r2SCAN+rVV10 predicts that orthorhombic CPN<sub>3</sub> (space group #19) has a calculated band gap E<sub>g</sub> of 2.39 eV.
r²SCAN predicts that monoclinic Pb<sub>3</sub>Os<sub>2</sub>O<sub>8</sub> (space group #3) has a ΔH<sub>f</sub> of -1.18 eV/atom.
HSE06, with r2SCAN's spin-orbit correction predicts that orthorhombic MgCd<sub>2</sub>Te<sub>3</sub> (space group #36) (light: lamp, lifetime: 1, gap: HSE06, bands: semilocal) has a calculated bandgap of the PV cell absorber of 1.87 eV.
HSE gives orthorhombic Mg<sub>3</sub>MoN<sub>4</sub> (space group #31) a calculated band gap E<sub>g</sub> of 4.26 eV.
r²SCAN gives Sr3MnGe4As2 (space group P-3m1) a density of 4.79 g/cm3, a decomposition energy ΔE<sub>d</sub> (compound minus competing phases) of 101 meV atom⁻¹, an E<sub>coh</sub> per atom of 3.65 eV/atom and a D(E<sub>F</sub>) of 0.27 per eV per atom.
r²SCAN gives monoclinic Cd<sub>2</sub>Mn<sub>3</sub>O<sub>8</sub> (space group #12) a magnetic moment of 0.00 μ_B/atom.
r²SCAN gives Sr4ON2 (space group P-1) an atomic volume of 21.5 A^3/atom.
GGA-PBEsol gives Sr4CoPd3As4 (space group P63/mmc) a shear modulus of elasticity of 32 GPa and a Young's modulus of elasticity of 84 GPa.
r2SCAN+U predicts that rhombohedral CuCoInO<sub>4</sub> (space group #160) has a ΔH<sub>f</sub> of -1.30 eV/atom.
r²SCAN predicts that a (10-14) slab of rhombohedral MgAl<sub>3</sub>SbO<sub>8</sub> (space group #166) has an E<sub>vac</sub> − E<sub>VBM</sub> of 8.07 eV.
PBEsol+DMFT at 600 K predicts that trigonal AlV<sub>2</sub>F<sub>9</sub> (space group #164) has a relative spectral weight of the magnetic ions at the poorer edge of that gap of 91 %.
r²SCAN gives orthorhombic Al<sub>2</sub>Ge (space group #63) (spin-restricted) a density of 3.79 g/cm3, an E<sub>coh</sub> per atom of 3.67 eV/atom and a D(E<sub>F</sub>) of 0.261 per eV per atom.
r2SCAN+rVV10 gives rhombohedral NbO(SeO<sub>3</sub>)F (space group #146) an atomic volume of 18.0 A^3/atom.
r2SCAN+rVV10 predicts that YPd3Bi3 (space group Pmm2) has a magnetic moment of 0.00 μ_B/atom.
r²SCAN predicts that a (111) slab of monoclinic Be<sub>4</sub>Ga<sub>2</sub>Ge<sub>3</sub>SiN<sub>10</sub> (space group #5) (remark: may be polar) has a surface energy per unit area of 2.54 J/m2.
r²SCAN gives Sr5O4 (space group Pmmn) an atomic volume of 20.8 A^3/atom.
r²SCAN gives LuCr2Ga4 (space group I4/mmm) a ΔH<sub>f</sub> of -0.31 eV/atom.
r²SCAN predicts that orthorhombic ZnCoFe<sub>2</sub>V<sub>2</sub>O<sub>10</sub> (space group #31) has an energy gain ΔE of the spin-spiral (SS) state vs. the lowest collinear state of 3.5 meV per magnetic atom, a spin rotation per unit length along the spiral propagation direction of 492 ° per nm, a spin-spiral wavelength λ of 7 angstrom and a canting angle from collinear alignment of the spin spiral's closest spins that rotate relative to each other of 70 °.
r2SCAN+U+rVV10 gives perovskite CuSeO3 (space group Pnma) a density of 5.54 g/cm3 and a decomposition energy ΔE<sub>d</sub> (compound minus competing phases) of -13 meV atom⁻¹.
r2SCAN+U+rVV10 predicts that NiSb2O4 (space group P21/c) has a maximum local magnetic moment of 1.70 μ_B, a net magnetization of 0.00 T and a magnetic energy difference ΔE = E<sub>other</sub> − E<sub>FM</sub> (lowest-energy other order) of -13.7 meV per magnetic atom.
r²SCAN predicts that Zr2Mo3O10 (space group P-1) has an atomic volume of 11.5 A^3/atom.
r²SCAN predicts that tetragonal CrNi<sub>2</sub>Ir (space group #131) has a ΔH<sub>f</sub> of -0.10 eV/atom.
r²SCAN predicts that monoclinic PrZn<sub>3</sub>WN<sub>5</sub> (space group #4) has an atomic volume of 13.6 A^3/atom.
r²SCAN gives tetragonal V<sub>2</sub>AuGe (space group #139) a maximum local magnetic moment of 1.78 μ_B, a net magnetization of 0.00 T, a magnitude of the spin polarization at the Fermi level of 0.00 % and a magnetic energy difference ΔE = E<sub>other</sub> − E<sub>FM</sub> (lowest-energy other order) of -166 meV per magnetic atom.